A neutral As vacancy (site 2 of 5) in Al6As5Sb [Pm] (24-atom cell) was studied in PBEsol (remark: doubtful), where its total spin magnetic moment of the cell equals 0.104 μ_B and its largest local spin magnetic moment μ_spin equals 0.009 μ_B.

Ti replacing Mg in B1 MgO (1 in 27) was studied in r²SCAN+D3(BJ)-ATM, where its total spin magnetic moment of the cell equals 2 μ_B and its largest local spin magnetic moment μ_spin equals 1.425 μ_B.

The neutral Mg vacancy in MgAc2O4 [I4/mmm, no. 139] (35-atom cell) was studied in PBEsol (remark: doubtful: the moment doesn't fit the electron count, so bands are partly filled on this k-mesh), where its total spin magnetic moment of the cell equals 1.639 μ_B and its largest local spin magnetic moment μ_spin equals 0.216 μ_B.

Ag replacing Pd in ScPdNi2 [P4/mmm, no. 123] (1 in 8) was studied in PBEsol (remark: doubtful), where its total spin magnetic moment of the cell equals 2.839 μ_B.